First-principles data

fluorinated α-Al2O3(0001), with 10.2 F per nm², top Al atom (originally bonded to 3 F and 3 O) carrying 2 H (the surface has 2 F fewer), in a rebuilt form of the surface, 1.37 nm² cell
functional: r²SCAN+rVV10
remark: a state may be metastable; the surface has many rebuilt forms, and lower ones may exist
outward displacement of the Al atom: -0.50 Å